Simulation summary

Task: estimate the r²SCAN result for tetragonal SrCaCr₂P₂ [P4mm].
Answer: maximum local magnetic moment 3.45 Bohr magnetons, net magnetization 0.00 T, absolute spin polarisation at the Fermi level 0.0 % and energy of the lowest non-ferromagnetic order relative to the ferromagnetic state -379 meV per magnetic atom